Computed values

| Crystal | Functional | Remark | Reaction energy relative to isolated adsorbed species, without coadsorbate interactions [eV] |
|---|---|---|---|
| reaction Rh(EtCp)* + O* → Rh(cyclo[C(CHCH3)CHCHCHCH])* + OH* on Rh(100) | rev-vdW-DF2 | this method puts whole depositions too far uphill; an adsorbate's ring lies on the surface, and has nearly left its metal | -0.64 |